First-principles data

PaTa₂B₃O₁₂ [P1̄] was studied in r2SCAN meta-GGA, where its lattice thermal conductivity along the most conductive direction at 300 K (BTE, r2SCAN) equals 14.82 W/m-K.
Within r2SCAN meta-GGA, MnAlSi [I4mm] is found to have a lattice thermal conductivity along the most conductive direction at 300 K (BTE, r2SCAN) of 37.36 W/m-K.
ZnGa₂GeP₄ [I4̄2m] (temperature: 300) was studied in r2SCAN+rVV10, where its lattice thermal conductivity along the most conductive direction at 300 K (BTE, r2SCAN) equals 59.45 W/m-K, its average lattice thermal conductivity κL at 300 K without isotope scattering (Boltzmann transport equation, r2SCAN) equals 64.73 W/m-K, its 4-phonon to total scattering rate ratio for heat-carrying modes (phonon BTE, r2SCAN, 300 K) equals 10.6 %, its r2SCAN BTE mean free path Λ50 at 50% thermal conductivity accumulation at 300 K equals 611.5 nm, its aa component of the lattice thermal conductivity tensor at 300 K (BTE with r2SCAN force constants) equals 58.73 W/m-K and its lattice thermal conductivity along the b axis at 300 K (BTE, r2SCAN) equals 58.73 W/m-K.
Within r2SCAN meta-GGA, GaAl3N4 [R3m] (temperature: 300, grain: 20) is found to have a lattice thermal conductivity along the most conductive direction at 300 K (BTE, r2SCAN) of 168.14 W/m-K, an average lattice thermal conductivity κL at 300 K without isotope scattering (Boltzmann transport equation, r2SCAN) of 143.07 W/m-K, a 4-phonon to total scattering rate ratio for heat-carrying modes (phonon BTE, r2SCAN, 300 K) of 1.9 %, a r2SCAN BTE mean free path Λ50 at 50% thermal conductivity accumulation at 300 K of 153.4 nm, an aa component of the lattice thermal conductivity tensor at 300 K (BTE with r2SCAN force constants) of 168.14 W/m-K and a lattice thermal conductivity along the b axis at 300 K (BTE, r2SCAN) of 168.14 W/m-K.
MgZn₂O₃ [Immm] was studied in r2SCAN meta-GGA, where its lattice thermal conductivity along the most conductive direction at 300 K (BTE, r2SCAN) equals 12.29 W/m-K.
Within r2SCAN meta-GGA, Ge3P4 [P-43m] (temperature: 300) is found to have a lattice thermal conductivity along the most conductive direction at 300 K (BTE, r2SCAN) of 24.60 W/m-K, an average lattice thermal conductivity κL at 300 K without isotope scattering (Boltzmann transport equation, r2SCAN) of 29.91 W/m-K, a 4-phonon to total scattering rate ratio for heat-carrying modes (phonon BTE, r2SCAN, 300 K) of 6.8 %, a r2SCAN BTE mean free path Λ50 at 50% thermal conductivity accumulation at 300 K of 104.8 nm, an aa component of the lattice thermal conductivity tensor at 300 K (BTE with r2SCAN force constants) of 24.60 W/m-K and a lattice thermal conductivity along the b axis at 300 K (BTE, r2SCAN) of 24.60 W/m-K.
Within r2SCAN+rVV10, Zn2InPSe2 [Imm2] (temperature: 300) is found to have a lattice thermal conductivity along the most conductive direction at 300 K (BTE, r2SCAN) of 13.75 W/m-K, an average lattice thermal conductivity κL at 300 K without isotope scattering (Boltzmann transport equation, r2SCAN) of 12.95 W/m-K, a 4-phonon to total scattering rate ratio for heat-carrying modes (phonon BTE, r2SCAN, 300 K) of 15.7 %, a r2SCAN BTE mean free path Λ50 at 50% thermal conductivity accumulation at 300 K of 141.8 nm, an aa component of the lattice thermal conductivity tensor at 300 K (BTE with r2SCAN force constants) of 13.75 W/m-K and a lattice thermal conductivity along the b axis at 300 K (BTE, r2SCAN) of 12.06 W/m-K.
Within r2SCAN meta-GGA, Mg₂HgCdS₄ [I4̄2m] (temperature: 300) is found to have a lattice thermal conductivity along the most conductive direction at 300 K (BTE, r2SCAN) of 4.75 W/m-K, an average lattice thermal conductivity κL at 300 K without isotope scattering (Boltzmann transport equation, r2SCAN) of 3.92 W/m-K, a 4-phonon to total scattering rate ratio for heat-carrying modes (phonon BTE, r2SCAN, 300 K) of 21.8 %, a r2SCAN BTE mean free path Λ50 at 50% thermal conductivity accumulation at 300 K of 17.3 nm, an aa component of the lattice thermal conductivity tensor at 300 K (BTE with r2SCAN force constants) of 4.75 W/m-K and a lattice thermal conductivity along the b axis at 300 K (BTE, r2SCAN) of 4.75 W/m-K.
α-GeTe [R3m] (temperature: 300) was studied in r2SCAN+rVV10, where its lattice thermal conductivity along the most conductive direction at 300 K (BTE, r2SCAN) equals 4.58 W/m-K, its average lattice thermal conductivity κL at 300 K without isotope scattering (Boltzmann transport equation, r2SCAN) equals 4.06 W/m-K, its 4-phonon to total scattering rate ratio for heat-carrying modes (phonon BTE, r2SCAN, 300 K) equals 15.0 %, its r2SCAN BTE mean free path Λ50 at 50% thermal conductivity accumulation at 300 K equals 13.6 nm, its aa component of the lattice thermal conductivity tensor at 300 K (BTE with r2SCAN force constants) equals 4.58 W/m-K and its lattice thermal conductivity along the b axis at 300 K (BTE, r2SCAN) equals 4.58 W/m-K. Experimentally, it has a thermal conductivity of 3 W/(m K) (1e+21 carriers per cm³, 300 K, lattice part, pristine, p-type).
CdGa₂SiP₄ [I4̄] (temperature: 300) was studied in r2SCAN meta-GGA, where its lattice thermal conductivity along the most conductive direction at 300 K (BTE, r2SCAN) equals 21.45 W/m-K, its average lattice thermal conductivity κL at 300 K without isotope scattering (Boltzmann transport equation, r2SCAN) equals 20.91 W/m-K, its 4-phonon to total scattering rate ratio for heat-carrying modes (phonon BTE, r2SCAN, 300 K) equals 8.4 %, its r2SCAN BTE mean free path Λ50 at 50% thermal conductivity accumulation at 300 K equals 506.1 nm, its aa component of the lattice thermal conductivity tensor at 300 K (BTE with r2SCAN force constants) equals 21.45 W/m-K and its lattice thermal conductivity along the b axis at 300 K (BTE, r2SCAN) equals 21.45 W/m-K.
Within r2SCAN meta-GGA, pyrite-type MgSe2 [Pa-3] (temperature: 300) is found to have a lattice thermal conductivity along the most conductive direction at 300 K (BTE, r2SCAN) of 6.36 W/m-K, an average lattice thermal conductivity κL at 300 K without isotope scattering (Boltzmann transport equation, r2SCAN) of 6.78 W/m-K, a 4-phonon to total scattering rate ratio for heat-carrying modes (phonon BTE, r2SCAN, 300 K) of 8.9 %, a r2SCAN BTE mean free path Λ50 at 50% thermal conductivity accumulation at 300 K of 37.9 nm, an aa component of the lattice thermal conductivity tensor at 300 K (BTE with r2SCAN force constants) of 6.36 W/m-K and a lattice thermal conductivity along the b axis at 300 K (BTE, r2SCAN) of 6.36 W/m-K.
Within r2SCAN meta-GGA, Lu₄HfGe₂O₁₂ [P1̄] is found to have a lattice thermal conductivity along the most conductive direction at 300 K (BTE, r2SCAN) of 3.74 W/m-K.
LiAlSi [F-43m] was studied in r2SCAN meta-GGA, where its lattice thermal conductivity along the most conductive direction at 300 K (BTE, r2SCAN) equals 20.19 W/m-K.
Within r2SCAN+rVV10, Sr₃LaBi₃ [C2] is found to have a lattice thermal conductivity along the most conductive direction at 300 K (BTE, r2SCAN) of 1.27 W/m-K.
PbCeTeO6 [P212121] (temperature: 300) was studied in r2SCAN meta-GGA, where its lattice thermal conductivity along the most conductive direction at 300 K (BTE, r2SCAN) equals 2.14 W/m-K, its average lattice thermal conductivity κL at 300 K without isotope scattering (Boltzmann transport equation, r2SCAN) equals 1.96 W/m-K, its 4-phonon to total scattering rate ratio for heat-carrying modes (phonon BTE, r2SCAN, 300 K) equals 4.3 %, its r2SCAN BTE mean free path Λ50 at 50% thermal conductivity accumulation at 300 K equals 35.0 nm, its aa component of the lattice thermal conductivity tensor at 300 K (BTE with r2SCAN force constants) equals 2.14 W/m-K and its lattice thermal conductivity along the b axis at 300 K (BTE, r2SCAN) equals 2.04 W/m-K.
alpha-SnWO₄ was studied in r2SCAN meta-GGA, where its lattice thermal conductivity along the most conductive direction at 300 K (BTE, r2SCAN) equals 1.90 W/m-K.